DFT results

InAu7CuNb(113) surface (Cm); r²SCAN (remark: on the second side of (113), next to Nb); activation barrier E_a for H2(ads) dissociation calculated with the r2SCAN functional 0.31 eV; E_TS for H2 dissociation in r2SCAN -0.29 eV; r2SCAN dissociative adsorption energy of H2 (adjacent fragments) -0.37 eV
RuRh6Te8(10-10) surface (P-3m1); r²SCAN (remark: on the second side of (10−10), next to Ru); activation barrier E_a for H2(ads) dissociation calculated with the r2SCAN functional 0.43 eV; E_TS for H2 dissociation in r2SCAN -0.11 eV; r2SCAN dissociative adsorption energy of H2 (adjacent fragments) -0.27 eV
In3GeO6(110) surface (Cmc21); r²SCAN (remark: on (110), next to In and O); activation barrier E_a for H2(ads) dissociation calculated with the r2SCAN functional 0.74 eV; r2SCAN activation energy for H2 dissociation from the gas phase 0.68 eV; E_TS for H2 dissociation in r2SCAN 0.68 eV
In7ZnPd6Rh2(110) surface (Fd-3m); r²SCAN (remark: on the RhPd3ZnIn3 side of (110), next to Rh); activation barrier E_a for H2(ads) dissociation calculated with the r2SCAN functional 0.04 eV; r2SCAN dissociative adsorption energy of H2 (adjacent fragments) -0.24 eV; E_TS for H2 dissociation in r2SCAN -0.17 eV
InCs3O3(001) surface (Cmce); r²SCAN (remark: on (001), nearest to Cs and O); activation barrier E_a for H2(ads) dissociation calculated with the r2SCAN functional 0.04 eV; E_TS for H2 dissociation in r2SCAN -0.10 eV
MoGaAl (P3212), (0001) surface; r²SCAN (remark: on (0001), next to Mo); activation barrier E_a for H2(ads) dissociation calculated with the r2SCAN functional 0.16 eV; E_TS for H2 dissociation in r2SCAN -0.31 eV
SnRh2ZrSb2(001) surface (P-4m2); r²SCAN (remark: on (001), next to Rh); activation barrier E_a for H2(ads) dissociation calculated with the r2SCAN functional 0.26 eV; r2SCAN dissociative adsorption energy of H2 (adjacent fragments) -0.21 eV; E_TS for H2 dissociation in r2SCAN -0.20 eV
Pd4InAl (P21/m), (001) surface; r²SCAN (remark: on (001), next to Pd); activation barrier E_a for H2(ads) dissociation calculated with the r2SCAN functional 0.31 eV; r2SCAN activation energy for H2 dissociation from the gas phase 0.18 eV; r2SCAN dissociative adsorption energy of H2 (adjacent fragments) -0.92 eV; E_TS for H2 dissociation in r2SCAN 0.18 eV
ordered CoAs0.25P0.75(001) surface (P21/m); r²SCAN (remark: on (001), next to Co); activation barrier E_a for H2(ads) dissociation calculated with the r2SCAN functional 0.22 eV; E_TS for H2 dissociation in r2SCAN 0.02 eV
In3Au7Pd8(331) surface (Cmmm); r²SCAN (remark: on (331), next to Pd); activation barrier E_a for H2(ads) dissociation calculated with the r2SCAN functional 0.22 eV; E_TS for H2 dissociation in r2SCAN -0.05 eV
CaPdTe (F-43m), (100) surface; r²SCAN (remark: on (100), next to Pd); activation barrier E_a for H2(ads) dissociation calculated with the r2SCAN functional 0.23 eV; E_TS for H2 dissociation in r2SCAN -0.09 eV; r2SCAN dissociative adsorption energy of H2 (adjacent fragments) -0.12 eV
Pd6AsS(001) surface (Pmc21); r²SCAN (remark: on the second side of (001), next to Pd); activation barrier E_a for H2(ads) dissociation calculated with the r2SCAN functional 0.39 eV; E_TS for H2 dissociation in r2SCAN -0.04 eV; r2SCAN dissociative adsorption energy of H2 (adjacent fragments) -0.34 eV
Ti3SiC(130) surface (Cmcm); r²SCAN (remark: on (130), next to Ti); activation barrier E_a for H2(ads) dissociation calculated with the r2SCAN functional 0.11 eV; E_TS for H2 dissociation in r2SCAN -0.40 eV
Y9RhTe8 (R-3), (2-1-16) surface; r²SCAN (remark: on (2−1−16), next to Rh and Y); activation barrier E_a for H2(ads) dissociation calculated with the r2SCAN functional 0.15 eV; E_TS for H2 dissociation in r2SCAN -0.08 eV; r2SCAN dissociative adsorption energy of H2 (adjacent fragments) -0.75 eV
zinc-blende aluminum arsenide(110) surface (F-43m); r²SCAN (remark: on (110), next to Al and As); activation barrier E_a for H2(ads) dissociation calculated with the r2SCAN functional 0.87 eV; r2SCAN activation energy for H2 dissociation from the gas phase 0.81 eV; r2SCAN dissociative adsorption energy of H2 (adjacent fragments) -0.18 eV; E_TS for H2 dissociation in r2SCAN 0.81 eV
Ba2LaReO6 (C2/m), (112) surface; r²SCAN (remark: on (112), nearest to O); activation barrier E_a for H2(ads) dissociation calculated with the r2SCAN functional 0.11 eV; E_TS for H2 dissociation in r2SCAN -0.01 eV